First-principles data

* monoclinic LiRhCl4 (P2/m, No. 10): r2SCAN+rVV10 density-of-states mass m_d* for holes 6.1 m_e, 300 K effective density of valence-band states N_V 3.8e+20 per cm³, VB1–VB2 splitting 0.02 eV
* triclinic C16H12Ag2N8 (P-1, No. 2): r2SCAN+rVV10 density-of-states mass m_d* for holes 2.5 m_e, 300 K effective density of valence-band states N_V 9.8e+19 per cm³, VB1–VB2 splitting 0.26 eV
* USe2I2 (P-1): r2SCAN+rVV10 density-of-states mass m_d* for holes 17 m_e, 300 K effective density of valence-band states N_V 1.8e+21 per cm³, energy separation to the next valence band of the same spin 0.00 eV
* Cd2TcBr8 (C2/m): r2SCAN+rVV10 density-of-states mass m_d* for holes 6.2 m_e, 300 K effective density of valence-band states N_V 3.9e+20 per cm³, energy separation to the next valence band of the same spin 0.07 eV
* monoclinic cadmium hypophosphite (Cd(H2PO2)2) (C2/c, No. 15): r2SCAN+rVV10 density-of-states mass m_d* for holes 8.6 m_e, 300 K effective density of valence-band states N_V 6.3e+20 per cm³, VB1–VB2 splitting 0.00 eV
* Lu2Te5O13 (P-1): r2SCAN+rVV10 density-of-states mass m_d* for holes 3.4 m_e, 300 K effective density of valence-band states N_V 1.6e+20 per cm³, VB1–VB2 splitting 0.11 eV
* monoclinic Sr(SH)Cl (C2/m, No. 12): r2SCAN+rVV10 density-of-states mass m_d* for holes 8.4 m_e, 300 K effective density of valence-band states N_V 6.1e+20 per cm³, VB1–VB2 splitting 0.33 eV
* NH4CoPO4·H2O (Pnma): r2SCAN+U+rVV10 density-of-states mass m_d* for holes 4.9 m_e, 300 K effective density of valence-band states N_V 2.7e+20 per cm³, energy separation to the next valence band of the same spin 0.00 eV
* orthorhombic ZrSiTe4 (Cmc2_1, No. 36): r2SCAN+rVV10 density-of-states mass m_d* for holes 0.59 m_e, 300 K effective density of valence-band states N_V 1.1e+19 per cm³, VB1–VB2 splitting 0.17 eV
* monoclinic AgSbCl4 (C2/c, No. 15): r2SCAN+rVV10 density-of-states mass m_d* for holes 1.4 m_e, 300 K effective density of valence-band states N_V 4e+19 per cm³, VB1–VB2 splitting 0.14 eV
* monoclinic SrHg2Cl6 (C2/m, No. 12): r2SCAN+rVV10 density-of-states mass m_d* for holes 2.2 m_e, 300 K effective density of valence-band states N_V 7.9e+19 per cm³, VB1–VB2 splitting 0.00 eV
* triclinic C14H24N6Rb2 (P-1, No. 2): r2SCAN+rVV10 density-of-states mass m_d* for holes 3.8 m_e, 300 K effective density of valence-band states N_V 1.9e+20 per cm³, VB1–VB2 splitting 2.86 eV